Computed values

DFT-PBEsol run on NiPtAu2Ag4 (space group Pm, No. 6), -3% biaxial strain in the (001) plane finished: volume per atom = 15.2 Å^3/atom
DFT-PBEsol run on ordered Sn0.5Ge0.5Se2 (space group P-42c, No. 112) finished: lowest zone-center optical phonon frequency (negative if imaginary) = 41.32 cm^-1
DFT-PBEsol run on PtF4 (space group I4_1md, No. 109), +1.5% uniaxial strain along [110], other dimensions held finished: average nearest-neighbor distance = 1.909 Å
DFT-HSE06 run on Ag2AlBSe4 (space group I-4, No. 82) finished: average electron effective mass = 0.16 m_0
DFT-r2SCAN run on IrPtGe2Si2 (space group R-3m, No. 166), +1.2% biaxial strain in the (0001) plane finished: (0001) out-of-plane strain = -1.542 %
DD-r2SCANH run on AlCl3 (space group P21/c), at 8 GPa finished: calculated band gap = 6.64 eV
r2SCAN+SOC run on Y2Cu4As5 (space group I4/mmm, No. 139) finished: volume per atom = 17.8 Å^3/atom
DFT-HSE06 run on MnAu14Sn (space group P4/mmm, No. 123) (remark: doubtful: it includes the strain energy of another functional's geometry) finished: enthalpy of formation = -0.07 eV/atom
HSEsol run on CoRuCu10 (space group Pm, No. 6) (remark: doubtful: it includes the strain energy of another functional's geometry) finished: energy relative to the Cm ordering = -4.085 meV per atom
HSE06+D3(BJ) run on Mo2V2STe7 (space group P3m1), +1% uniaxial strain along [0001], other dimensions held finished: max. atomic spin moment m_s = 1.417 Bohr magnetons
rVV10 run on C3H10Cl2N2O4 (space group P-1, No. 2) finished: enthalpy of formation = -0.19 eV/atom
M06-2X run on rhombohedral WS2, +0.5% uniaxial strain along [1-100] finished: calculated minimum vertical band gap = 4.242 eV; vs experiment: unstrained WS2 (3R, R3m): smallest direct gap = 2.06 eV (77 K, A exciton transition energy, exciton binding not added)